First-principles data

## non-crystalline Si₄O₅N₂, reaction Si-O + H2O → Si-OH + H-O of one molecule with one Si-O bond, for one 1.64 Å Si–O bond selected for low transition-state energy, attacked Si coordinated by 3 O and 1 N, leaving O by 2 Si, Si–O–Si angle 94°
r²SCAN+rVV10 results
remark: not checked against measurements; a learned potential made the glass
E(pre-reaction complex) − E(empty glass) − E(free molecule): -0.58 eV

## gaseous GeCl3CH3
ωB97X-D3(BJ) results
electric dipole moment: 2.72 D